amorphous GaZnO_x (Ga/Zn = 1/1), O atom (bonded to 3 Ga; 2.89 Å from the defect) at an O vacancy holding two H (charge +2; as one H on metal and a hydroxyl; the missing O was bonded to 2 Ga and 1 Zn; nearest metals Zn at 1.7 Å, Ga at 1.8 Å, Ga at 3.0 Å, Ga at 3.1 Å and Ga at 3.6 Å) by r2SCAN meta-GGA (remark: such values missed their lab check; a learned potential made the glass; includes a lasting rearrangement of the glass) → quadrupole coupling C_Q of ¹⁷O 5.22 MHz, field-gradient asymmetry η 0.17
Cd/1T-HfSe2 monolayer with one upper-face Se monovacancy (one Cd atom, no substrate), where it lands from above by r2SCAN+rVV10 → Bader charge of Cd 0.09 e, Hirshfeld moment of Cd 0.00 μB, net spin moment 0.0 μB, shortest Cd-Hf distance 3.13 Å